cubic AlRu [No. 221], F at a vacancy of Ru near Ru on Al's site | RPBE (remark: not checked against measurements; it's magnetic in only some functionals) | formation energy referenced to F substituting for Al -1.58 eV